Calculated properties

a-HfO2 (6.7 OH/nm²), HfCl4 adsorbed on a full inhibitor layer of phenylphosphonic acid (bound by PhPO3H2 + OH* → PC6H5O3* + H* + H2O; 3.3 per nm²), less one molecule per cell,, 1.19 nm² of surface per supercell by transition-state theory on optB88-vdW//r²SCAN+rVV10 (remark: not checked against measurements; one patch of a glass that a learned potential made; with estimated vibrations) -> Arrhenius activation energy of molecular desorption (250 °C) 1.59 eV, log10 of the rate constant of molecular desorption in s⁻¹ (150 °C) -1.2, log10 of the rate constant of molecular desorption in s⁻¹ (250 °C) 2.5, log10 of the rate constant of molecular desorption in s⁻¹ (350 °C) 4.9